First-principles data

Ta hopping between interstitial positions in β-Si3N4 (2+ charge state, unpaired electrons: 3) was studied in hybrid DFT (HSE06), where its barrier to migration in the [0 0 1] direction equals 1.83 eV. pyrochlore Ca2Ru2O7 was studied in DFT (r2SCAN), where its distance to the convex hull equals 9 meV/atom, its cohesive energy equals 5.31 eV atom⁻¹ and its crystallographic density Dx equals 4.94 g/cm^3. monoclinic KSn(C2O4)F(101) in P2_1/c, no. 14 (outermost layer 2 O (out of 3 O), subsurface SnC, C, O (out of 3 O) and OF) was studied in r2SCAN+rVV10, where its directionally averaged tensile surface stress equals 0.2 N/m. The (102) surface of Mg2ZnIn in P4/mmm (ending in Mg over ZnIn) was studied in DFT (r2SCAN), where its out-of-plane displacement of outer magnesium atoms (positive away from the slab centre) equals 0.01 angstrom.